Simulation summary

crystal	symmetry	case	theory	energy cost of H2 loss within the random-phase approximation (RPA) [eV per molecule]
NaGaH3	No. 14	-	the RPA on a reaction (on r2SCAN's orbitals)	0.09
Na2NiH5	P4/nmm	reaction: release_H2	the RPA on a reaction (on r2SCAN's orbitals)	-0.40